Q: What does HSE06 give for ZrO2 in P4/nmm?
A: The calculated band gap is 4.1 eV.
In experiments on ZrO2 (phase not stated), the band gap is 5.8 eV (gate oxide).

Task: estimate the r²SCAN+rVV10 result for Sc₃BiTe₆ in C2/m, no. 12.
Answer: calculated band gap 1.0 eV

Q: What does r²SCAN+U give for alpha-quartz GeO2 in P3121?
A: The calculated band gap is 4.2 eV.
Experiment gives it a band gap of 6.6 eV (hexagonal, quartz type).

Q: What does r²SCAN+rVV10 give for Mo₂BiO₇ in P2₁/m, no. 11?
A: The calculated band gap is 0.0 eV.

Task: estimate the r²SCAN+rVV10 result for MoBiSbSe₅ in P1, no. 1.
Answer: calculated band gap 0.7 eV

Task: estimate the r²SCAN result for FeIn4Si5 in C2/m.
Answer: calculated band gap 0.0 eV

Q: What does HSE06 give for SnAu₂Rb₂ in Fdd2, no. 43?
A: The calculated band gap is 0.6 eV.

Task: estimate the DD-RSH-CAM with spin-orbit coupling result for RbBF4 in Pnma.
Answer: calculated band gap 15.5 eV

Task: estimate the r²SCAN result for ZrScY₂O₅N in P6̄m2, no. 187.
Answer: calculated band gap 2.5 eV

Task: estimate the HSE06 result for Zn₂CaF₆ in P3̄1m, no. 162.
Answer: calculated band gap 7.2 eV

Task: estimate the r²SCAN+rVV10 result for ZrInTbS₅ in C2/m, no. 12 (remark: 4f levels left out).
Answer: calculated band gap 0.0 eV

Task: estimate the r²SCAN result for SnBaSb₂S₆ in C2/c, no. 15.
Answer: calculated band gap 1.5 eV

Task: estimate the HSE06 result for SiB2CS2 in R3m.
Answer: calculated band gap 2.8 eV

Q: What does r²SCAN give for La2CoN3 in Immm?
A: The calculated band gap is 0.0 eV.

Q: What does DD-r²SCANH with spin-orbit coupling give for UPaLiO₆ in P3₁12, no. 151?
A: The calculated band gap is 3.3 eV.

Task: estimate the r²SCAN result for Mo₃InF₁₂ in R3̄m, no. 166.
Answer: calculated band gap 2.0 eV

Task: estimate the r²SCAN result for AlGe₃N₅ in P2₁, no. 4.
Answer: calculated band gap 3.0 eV

Q: What does r²SCAN give for Li2IrTeSe5 in P21/c?
A: The calculated band gap is 0.0 eV.

Task: estimate the r²SCAN+rVV10 result for BiNi₃N in Cmcm, no. 63.
Answer: calculated band gap 0.0 eV

Task: estimate the r²SCAN result for LiLa2In3 in Fmmm.
Answer: calculated band gap 0.0 eV

Task: estimate the HSE06 result for Na3BO3 in P63/m.
Answer: calculated band gap 4.5 eV

Task: estimate the r²SCAN+rVV10 result for Cu2PSe4 in I-42m.
Answer: calculated band gap 0.0 eV

Task: estimate the r²SCAN+rVV10 result for LaLuTe3 in P4/mmm.
Answer: calculated band gap 0.0 eV

Task: estimate the r²SCAN result for Mo₂Fe₂Cs₄O₁₁ in P2₁/m, no. 11.
Answer: calculated band gap 2.5 eV

Task: estimate the r²SCAN result for InPd₃Si₄ in C2/m, no. 12.
Answer: calculated band gap 0.0 eV

Task: estimate the r²SCAN+rVV10 result for FeTlTe₂ in Fdd2, no. 43.
Answer: calculated band gap 0.7 eV
Measurements on FeTlTe2 (phase not stated) find a band gap of 0.42 eV (electrical conductivity vs temperature).

Task: estimate the r²SCAN result for Fe₅Nb₄Sb₄ in P4̄3m, no. 215.
Answer: calculated band gap 0.0 eV

Task: estimate the HSE06 result for CoNa₂O₃ in Cmc2₁, no. 36.
Answer: calculated band gap 3.0 eV

Task: estimate the r²SCAN+rVV10 result for Au₃TlSe₂ in P3̄m1, no. 164.
Answer: calculated band gap 0.9 eV

Q: What does HSE06 give for AlO₄N in P2₁, no. 4?
A: The calculated band gap is 5.2 eV.

Q: What does HSE06 give for IrSrO₄ in Pbcm, no. 57?
A: The calculated band gap is 1.2 eV.

Task: estimate the r²SCAN result for Ba3Cu2Ga in P21/m.
Answer: calculated band gap 0.0 eV